Ba6S5 (space group C2/m) / DFT (PBEsol) / V/N: 34 Å³ per atom
ordered MgAgAs<sub>0.5</sub>P<sub>0.5</sub> (space group P4/nmm), (2,2) superlattice / DFT (PBEsol) / V/N: 18 Å³ per atom
AuZn2 (space group Fm-3m) / DFT (PBEsol) / V/N: 18 Å³ per atom
Mo2W2Ir2PtAg (space group Pm), 2 + 2 superlattice / DFT (PBEsol) / V/N: 15 Å³ per atom
Gd1 Ir4 Lu1 Ti4 (space group P4/nmm), (2,2) superlattice / MACE-MPA-0 (machine-learned potential) / V/N: 19 Å³ per atom
ordered IrSn<sub>0.5</sub>Ge<sub>0.5</sub> (space group P-6m2), (1,1) superlattice / WC / V/N: 18 Å³ per atom
MgPd3Cu2 (space group P-3m1) / DFT (PBEsol) / V/N: 14 Å³ per atom
Ta2NiIrP2 (space group P21/m), 4 + 4 superlattice / DFT (PBEsol) / V/N: 13 Å³ per atom
Hg4 S1 Se4 Te1 Zn2 (space group Cm), (2,2) superlattice / MACE-MPA-0 (machine-learned potential) / V/N: 29 Å³ per atom
Al2AsP (space group P-6m2), 3 + 3 superlattice / PET-MAD-S 1.6 (machine-learned potential) / V/N: 17 Å³ per atom
NbWS4 (space group R-3m), 1 + 1 superlattice / rev-vdW-DF2 / V/N: 19 Å³ per atom
Bi1 K2 S2 Sb1 Te2 (space group Pm), (3,3) superlattice / MACE-MPA-0 (machine-learned potential) / V/N: 32 Å³ per atom
Er1 Ir1 Si3 (space group I4mm) / r2SCAN meta-GGA / V/N: 17 Å³ per atom
As1 Hf1 Ti1 (space group I4/mmm), (1,1) superlattice / PET-OMAD-S (machine-learned potential) / V/N: 18 Å³ per atom
CsScTe2 (space group R-3m) / DFT (PBEsol) / V/N: 34 Å³ per atom
Janus SnSeS (space group P3m1), 1 + 1 superlattice / rVV10 / V/N: 25 Å³ per atom